According to PBE, orthorhombic Ba-Zn compound BaZn2 [No. 74] (under biaxial strain of -1% in the (001) plane) has a maximum distance from Ba to its first-shell neighbors of 4.512 Å. According to PBEsol, orthorhombic barium nickel tetrafluoride [No. 36] (+1.5% uniaxial strain parallel to [100]) has a maximum distance from Ba to its first-shell neighbors of 2.794 Å and an average transverse strain of -0.646 %.